Simulation summary

YSc<sub>4</sub>N<sub>5</sub> [I4/m] was studied in PBE (remark: doubtful: it includes the strain energy of another functional's geometry), where its formation enthalpy equals -1.85 eV/atom. Within optB86b-vdW, SnGe3TeSe3 [Pm] (remark: doubtful: it includes the strain energy of another functional's geometry) is found to have a formation enthalpy of -0.26 eV/atom. In5P2As3 [Imm2] was studied in r2SCAN, where its formation enthalpy equals -0.38 eV/atom. Zr<sub>3</sub>CN [R3c] was studied in PBE (remark: doubtful: it includes the strain energy of another functional's geometry), where its formation enthalpy equals -1.15 eV/atom. Within r2SCAN, Ca<sub>6</sub>AuSiN<sub>2</sub> [Fm-3m] is found to have a formation enthalpy of -0.82 eV/atom. ZrGeO4 [I-4m2] was studied in PBE, where its formation enthalpy equals -2.44 eV/atom. Within PBE, Tm<sub>2</sub>Mn<sub>12</sub>InSn<sub>11</sub> [P-6m2] is found to have a formation enthalpy of -0.10 eV/atom. CSi<sub>11</sub> [C2] was studied in LDA, where its formation enthalpy equals 0.07 eV/atom.